Q: What does DFT (PBEsol) give for ordered PbSnTe₁.₅Se₀.₅ (Cm) (remark: doubtful: the gap is so narrow that the bands may be crossed or inverted)?
A: The calculated VBM–CBM gap is 0.1 eV.

Task: estimate the r2SCAN meta-GGA result for ordered GeS₀.₈Te₀.₂ (C2/m).
Answer: calculated VBM–CBM gap 0.2 eV

Task: estimate the r2SCAN+D3(BJ)-ATM result for ordered Ti₂BiSb₂.₅As₀.₅ (Amm2) ((010)-plane biaxial strain: -1.2%).
Answer: calculated VBM–CBM gap 0.0 eV

Task: estimate the HSE12s result for HfIrRhIn (I-4m2).
Answer: calculated VBM–CBM gap 0.0 eV

Q: What does B1WC give for NbPtGa (F-43m)?
A: The calculated VBM–CBM gap is 1.2 eV.

Task: estimate the HSEsol result for Rb₂VI₃F (Immm).
Answer: calculated VBM–CBM gap 2.6 eV

Q: What does vdW-DF-cx give for SrMgHgN₂ (I4mm)?
A: The calculated VBM–CBM gap is 0.0 eV.

Task: estimate the DFT (PBEsol) result for CaB₂TiO₆ (R-3c) (using the CaB₂HfO₆ cell parameters).
Answer: calculated VBM–CBM gap 3.0 eV